| Compound | Space group | Case | Theory | Electron affinity (EA) [eV] | experiment |
|---|---|---|---|---|---|
| BiSbSeTe2 | No. 10 | sheet, thickness of 2 layers | r2SCAN+D3(BJ) | 4.44 | - |
| Cs2ClBr | No. 166 | (10-10)-oriented surface, 5.9 Å thick | HSE06@PBE | 1.24 | - |
| corundum-type In2S3 | - | (0001)-oriented surface, 8.9 Å thick | PBE0@PBE | 4.51 | - |
| AlAs | - | (1 1 0)-oriented surface, 6.1 Å thick | DFT-LDA | 5.24 | AlAs (F-43m): electron affinity 3.5 eV (300 K) |